Calculated properties

HSE06 predicts that Sn4AsI5 [C2/m] has an a-axis lattice constant of 19.79 Å, a lattice parameter b of 4.445 Å, a lattice parameter c of 8.959 Å, a mass density of 5.116 g/cc, an average distance from each atom to its closest neighbor of 3.065 Å and a lattice angle β of the conventional cell of 102.7 degrees. PET-MAD-S 1.6+D3(BJ) (machine-learned potential) predicts that Sr2MgP2 [Cmc21] has a Voigt–Reuss–Hill shear modulus of 32.15 GPa, a Hill Young's modulus E_H of 78.46 GPa, a max. Γ phonon freq. (computed cell) of 334.0 1/cm, a Poisson's ratio (Voigt–Reuss–Hill average) of 0.220, a longitudinal sound velocity v_l (polycrystalline) of 5.220 km/s and a transverse wave speed c_T in a polycrystalline solid of 3.127 km/s. SevenNet-0 (machine-learned potential) predicts that cubic Ba4Au [Pm-3m, No. 221] (remark: without LO-TO splitting) has a top zone-centre optical mode of 98 1/cm. HSEsol predicts that Heusler Co2FeSi (-2.4% [001] uniaxial strain) has a lowest zone-center optical phonon frequency (negative if imaginary) of 266.2 1/cm. PBEsol gives rhombohedral InGa5TlSb7 [R3m, No. 160] an elastic constant C44 of 22.16 GPa, a Poisson's ratio (Voigt–Reuss–Hill average) of 0.281, a longitudinal sound velocity v_l (polycrystalline) of 3.653 km/s, a transverse wave speed c_T in a polycrystalline solid of 2.015 km/s and a Debye temperature from elastic wave velocities of 213.9 K. HSE06 gives tetragonal Rh2NiSb [I4/mmm, No. 139] a near-Fermi-level density of states (DOS, window half-width ≈ 0.2 eV) of 0.251 states/eV per atom, a spin polarization P close to the Fermi level of -9.54 % and a largest atomic spin magnetic moment of 1.167 μ_B. SG4 predicts that cubic ScAgCuIn [F-43m, No. 216] has a formation energy per atom of -0.32 eV atom⁻¹. r2SCAN+rVV10 predicts that cubic Ni4MnGe3 [Im-3m, No. 229] (remark: not the ground state) has a volume per atom of 12.1 Å3/atom. r2SCAN predicts that orthorhombic Pt3Zn [Cmmm, No. 65] has a room-temperature resistivity of 7.2 μΩ-cm. LDA gives CaZn3O4 [Pm-3m] a formation energy per atom of -1.93 eV atom⁻¹. PBEsol gives ScAsO3 [R3m] a volume per atom of 14.3 Å3/atom. LDA+SOC predicts that cubic Fe3Rh [Pm-3m, No. 221] (remark: not the ground state) has a net magnetization of 1.87 μB/atom. Measurements on Fe0.75Rh0.25 (alloy) find a saturation moment per atom of 2.39 μB (0 K). HSE06+D3 gives trigonal Sr2SI2 [P-3m1, No. 164] a mass density of 4.058 g/cc, an average distance from each atom to its closest neighbor of 3.140 Å, an a-axis lattice constant of 4.477 Å, a lattice parameter c of 10.87 Å and a mean distance d_avg of the 6 nearest atoms from the S site of 3.079 Å. r2SCAN+D3(BJ) gives trigonal Hf2ZrSnSe8 [P3m1, No. 156] (applied [11-20]–[0001] shear of +3.6%) an average distance from each atom to its closest neighbor of 2.679 Å, a minimum distance from Sn to its nearest neighbors of 2.690 Å and a distance from Sn to its farthest first-shell neighbor of 2.706 Å. r2SCAN gives tetragonal ScTiZr6Cu4 [I4mm, No. 107] (+2.4% (001) biaxial strain) a strain along the (001) plane normal of -2.732 %. PBEsol gives monoclinic Ta5W [C2/m, No. 12] a near-Fermi-level density of states (DOS, window half-width ≈ 0.2 eV) of 1.109 states/eV per atom.